First-principles data

compound; space group; functional; largest lasting moment of a d shell in the paramagnet [μB]; largest instantaneous moment of a d shell [μB]; mass enhancement of the quasiparticles
Mg4CoPt3Sb4; P-43m, No. 215; PBEsol+DMFT; 0.267; 1.369; 1.218